With r2SCAN+D3(BJ)-ATM, we obtain for LuO2Rb (space group P63/mmc, no. 194) a softest optical mode frequency at q = 0 (negative if unstable) of 41.21 cm-1, a ⟨ε∞⟩ of 3.566, a static refractive index n(0) averaged over directions of 1.888 and a birefringence Δn (ne − no) of -0.094. Calculations on ordered MgS0.2Se0.8 (space group I4/mmm, no. 139) (+1.5% biaxial strain in the (001) plane) with DFT (PBEsol) yield a softest optical mode frequency at q = 0 (negative if unstable) of 63.63 cm-1, a ⟨ε∞⟩ of 6.413, a static refractive index n(0) averaged over directions of 2.532 and a birefringence Δn (ne − no) of -0.023. Calculations on B19 TiPd (space group Pmma) with hybrid DFT (HSE06) yield a softest optical mode frequency at q = 0 (negative if unstable) of 79.42 cm-1. With DFT (r2SCAN), we obtain for AgAu2CuIn2 (space group C2, no. 5) a softest optical mode frequency at q = 0 (negative if unstable) of 26.27 cm-1. With DFT (PBEsol), we obtain for F6InNaSn (space group P312, no. 149) (+0.5% biaxial strain in the (0001) plane) a softest optical mode frequency at q = 0 (negative if unstable) of 51.12 cm-1. With DFT (PBEsol), we obtain for Ba2Pt2Zn (space group Immm, no. 71) a softest optical mode frequency at q = 0 (negative if unstable) of 67.37 cm-1, a dimensionless electron–phonon coupling λel-ph of 0.484 and an electron mean free path at room temperature of 5.327 nm. With hybrid DFT (HSE06), we obtain for Li4PdY (space group F-43m, no. 216) a softest optical mode frequency at q = 0 (negative if unstable) of 39.19 cm-1. With hybrid DFT (HSE06), we obtain for O5Sr2Y2 (space group C2/m, no. 12) a softest optical mode frequency at q = 0 (negative if unstable) of 104.8 cm-1. Calculations on Al3CoGe2Sc3 (space group P-62m, no. 189) (+1.5% biaxial strain in the (10-10) plane, other dimensions held) with DFT (PBEsol) yield a softest optical mode frequency at q = 0 (negative if unstable) of 162.7 cm-1. With DFT (PBEsol), we obtain for Li3PTeSe3 (space group Cm) (+0.75% biaxial strain in the (100) plane) a softest optical mode frequency at q = 0 (negative if unstable) of 35.33 cm-1, a ⟨ε∞⟩ of 6.199 and a static refractive index n(0) averaged over directions of 2.490. With DFT (PBEsol), we obtain for BiIn2LaO6 (space group Imm2, no. 44) a softest optical mode frequency at q = 0 (negative if unstable) of -88.30 cm-1, a ⟨ε∞⟩ of 5.736 and a static refractive index n(0) averaged over directions of 2.395. With rVV10, we obtain for beta-SeO2 (space group Pmc21) (-1.6% biaxial strain in the (001) plane) a softest optical mode frequency at q = 0 (negative if unstable) of 36.13 cm-1. Calculations on As2CaO8Sn (space group C2/m, no. 12) (on the lattice of CaSnP2O8) with DFT (PBEsol) yield a softest optical mode frequency at q = 0 (negative if unstable) of -81.21 cm-1. Calculations on As5BGa4 (space group I-4m2, no. 119) (+1% uniaxial strain along [100]) with GFN1-xTB (tight binding) yield a softest optical mode frequency at q = 0 (negative if unstable) of 43.87 cm-1. Calculations on As3CuGe2 (space group Cc, no. 9) with PET-MAD-S 1.6 (machine-learned potential) yield a softest optical mode frequency at q = 0 (negative if unstable) of 55.47 cm-1. Calculations on HfS4Se6Ti4 (space group P3m1, no. 156) (-1.2% uniaxial strain along [1-100]) with rVV10 yield a softest optical mode frequency at q = 0 (negative if unstable) of 14.50 cm-1.